{"compound": "Zr3Al", "space_group": "Pm-3m", "system": "randomly placed Zr atoms on Al sites, 5.8 per 100 lattice sites, or 23% of the Al sites", "method": "GGA-PBEsol", "root-mean-square displacement of the atoms from their lattice sites [Å]": 0.06, "largest principal strain against the perfect crystal at equal volume (in any cell, uncertain by up to 2 points) [%]": 0.5}
{"compound": "α-cristobalite SiO2(101) surface with 4.9 single silanol groups per nm²", "system": "band of the Hf-N stretch of N bonded to two C and Hf (mixed with the rock of CH3 bonded to N; symmetric N-C stretch of CH3 bonded to N; one mode per cell) at the reacting site after the step O-Hf(C5H5)(NMe2)2* → O-HfH(C5H5)(NMe2)* + MeN=CH2 (earlier: HfCp(NMe2)3 binds at O-H and loses NMe2 as HNMe2), A_cell = 1.6 nm²", "method": "rev-vdW-DF2", "remark": "the product may have lower forms", "mean length of the stretching bonds [Å]": 2.013}
{"compound": "clean Au(111)", "system": "ordered monolayer of the phosphonic acid C6H7O3P (R-PO(OH)2 → RPO3* + H2, R = phenyl)", "method": "rev-vdW-DF2", "remark": "not checked against measurements; without the herringbone reconstruction; a small difference, which magnifies errors", "reaction energy per added molecule (on going from 3.43 to 3.92 per nm², negative if favourable) [eV]": 0.7, "reaction energy per added molecule (on going from 3.92 to 4.58 per nm², negative if favourable) [eV]": 0.8}
{"compound": "a-Ga2O3", "system": "Ga atom (bonded to 5 O; 3.24 Å from the defect) at an O vacancy (charge +2; the missing O was bonded to 3 Ga; nearest metals Ga at 1.8 Å, Ga at 2.5 Å, Ga at 2.5 Å, Ga at 2.5 Å and Ga at 3.1 Å)", "method": "HSE06 on r2SCAN geometries", "remark": "such values missed their lab check; a learned potential made the glass; includes a lasting rearrangement of the glass; the sign means little, as η is near 1", "quadrupole coupling C_Q of ⁷¹Ga [MHz]": 16.2}